[PET-OMAD-S (machine-learned potential)] ordered MoAs0.5Sb0.5 [P-6m2, No. 187]: GH = 85.62 GPa, modulus of elasticity (Hill average) = 219.3 GPa, elastic stiffness constant C11 = 222.6 GPa, elastic stiffness constant C12 = 94.46 GPa, elastic stiffness constant C13 = 153.0 GPa, elastic stiffness constant C33 = 327.6 GPa
[SevenNet-0 (machine-learned potential)] AgCuAl [P3m1, No. 156]: GH = 20.56 GPa, modulus of elasticity (Hill average) = 57.96 GPa, elastic stiffness constant C11 = 122.5 GPa, elastic stiffness constant C12 = 93.65 GPa, elastic stiffness constant C13 = 88.45 GPa, elastic stiffness constant C33 = 185.2 GPa
[PET-OMat-S (machine-learned potential)] ZrHfCN [P4/mmm, No. 123]: GH = 166.2 GPa, modulus of elasticity (Hill average) = 404.4 GPa, elastic stiffness constant C11 = 449.8 GPa, elastic stiffness constant C12 = 156.0 GPa, elastic stiffness constant C13 = 103.8 GPa, elastic stiffness constant C33 = 512.2 GPa
[GGA-PBEsol] wurtzite zinc oxide [P63mc, No. 186], pressure: 8 GPa: GH = 32.28 GPa, modulus of elasticity (Hill average) = 91.43 GPa, elastic stiffness constant C11 = 227.0 GPa, elastic stiffness constant C12 = 166.1 GPa, elastic stiffness constant C13 = 152.4 GPa [expt.: ZnO (P63mc) at ambient pressure: Young's modulus 124 GPa (298 K), C11 207 GPa (300 K), C12 121.1 GPa (single crystal), C13 105.1 GPa (single crystal); ZnO (zincite, P63mc) at ambient pressure: shear modulus 46.8 GPa (298 K, isotropic average)]
[GGA-PBEsol] CdHgSe2 [P3m1]: GH = 14.03 GPa, modulus of elasticity (Hill average) = 38.59 GPa, elastic stiffness constant C11 = 71.57 GPa, elastic stiffness constant C12 = 45.22 GPa, elastic stiffness constant C13 = 37.13 GPa, elastic stiffness constant C33 = 81.42 GPa
[GGA-PBEsol] CsCl-type RuSi [Pm-3m]: GH = 119.3 GPa, modulus of elasticity (Hill average) = 313.4 GPa, elastic stiffness constant C11 = 540.3 GPa, elastic stiffness constant C12 = 149.0 GPa, elastic stiffness constant C44 = 84.71 GPa, Poisson's ratio (Voigt–Reuss–Hill average) = 0.313
[GGA-PBEsol] In2AlP3 [I-4m2, No. 119]: GH = 35.96 GPa, modulus of elasticity (Hill average) = 92.67 GPa, elastic stiffness constant C11 = 129.9 GPa, elastic stiffness constant C12 = 33.73 GPa, elastic stiffness constant C13 = 57.21 GPa
[SevenNet-0 (machine-learned potential)] AlIn2N2P [I-4m2, No. 119] (remark: doubtful: it relaxed to a cell whose proportions differ from the given one's by over 8%): GH = 14.62 GPa, modulus of elasticity (Hill average) = 41.74 GPa, elastic stiffness constant C11 = 139.3 GPa, elastic stiffness constant C12 = 52.39 GPa, elastic stiffness constant C13 = 88.98 GPa, elastic stiffness constant C33 = 135.5 GPa